Calculated properties

gaseous PdMe2(PMe3), name: dimethyl(trimethylphosphine)palladium by binary-encounter-Bethe (BEB) theory on G0W0 levels//ωB97X-D3(BJ) (remark: not checked against measurements) -> total electron-impact ionization cross section at 50 eV 27.6 Å², total electron-impact ionization cross section at 70 eV 28.7 Å², total electron-impact ionization cross section at 100 eV 27.6 Å², total electron-impact ionization cross section at 200 eV 21.7 Å², total electron-impact ionization cross section at 500 eV 12.7 Å², total electron-impact ionization cross section at 1000 eV 7.66 Å²
gaseous Bi(NMe2)2, name: bis(dimethylamido)bismuth by binary-encounter-Bethe (BEB) theory on G0W0 levels//ωB97X-D3(BJ) (remark: not checked against measurements) -> total electron-impact ionization cross section at 50 eV 22.4 Å², total electron-impact ionization cross section at 70 eV 23.2 Å², total electron-impact ionization cross section at 100 eV 22.1 Å², total electron-impact ionization cross section at 200 eV 17.1 Å², total electron-impact ionization cross section at 500 eV 9.81 Å², total electron-impact ionization cross section at 1000 eV 5.89 Å²
gaseous GeI, name: iodogermylidyne radical by binary-encounter-Bethe (BEB) theory on G0W0 levels//ωB97X-D3(BJ) (remark: not checked against measurements) -> total electron-impact ionization cross section at 50 eV 10.3 Å², total electron-impact ionization cross section at 70 eV 9.81 Å², total electron-impact ionization cross section at 100 eV 8.75 Å², total electron-impact ionization cross section at 200 eV 6.14 Å², total electron-impact ionization cross section at 500 eV 3.29 Å², total electron-impact ionization cross section at 1000 eV 1.92 Å²
gaseous W(CO)2(NO), name: dicarbonyl(nitrosyl)tungsten by binary-encounter-Bethe (BEB) theory on G0W0 levels//ωB97X-D3(BJ) (remark: not checked against measurements) -> total electron-impact ionization cross section at 50 eV 15.0 Å², total electron-impact ionization cross section at 70 eV 16.1 Å², total electron-impact ionization cross section at 100 eV 16.0 Å², total electron-impact ionization cross section at 200 eV 13.2 Å², total electron-impact ionization cross section at 500 eV 7.99 Å², total electron-impact ionization cross section at 1000 eV 4.92 Å²